| Compound | Space group | Case | Method | Result |
|---|---|---|---|---|
| BiBaRb | P6₃/mmc | - | DFT-PBEsol | lowest optical phonon at the zone centre (negative if imaginary) 48.69 cm⁻¹ |
| BeSrSbH | P3m1 | keeping the CaBeSbH lattice | DFT-HSE06 | calculated band gap 1.92 eV |